First-principles data

trigonal Zn6CAs2 (No. 162), 10 GPa by HSE06 => volume 15.3 Å³ per atom